First-principles data

Compound	Space group	Case	Functional	Result
Au3InSn	P2_1/m, #11	119Sn nuclear gamma resonance (NGR) spectrum	r2SCAN	isomer shift at Sn nuclei (CaSnO3 or SnO2 standard) 2.59 mm/s; Sn Mössbauer ΔE_Q 1.16 mm/s; V_zz(Sn) 12.2 ×10²¹ V/m²; EFG asymmetry parameter η at the Sn site 0.98
TiCu4Sn	F-43m	-	r2SCAN	N(E_F) 0.39 per eV per atom
LaZnIn3	I-4m2, #119	-	r2SCAN	maximum ρλ over the transport axes 37.8 ×10⁻¹⁶ Ω m²
La6SiP2Se3	C2/m, #12	-	r²SCAN+rVV10	shortest La–P bond length 2.97 angstrom; shortest La–Si bond length 3.00 angstrom; shortest La–Se bond length 3.10 angstrom